DFT results

DFT-r2SCAN run on V2CrRu (space group P4/mmm) finished: nearest-neighbour V–Cr distance = 2.57 Å, nearest-neighbour V–Ru distance = 2.57 Å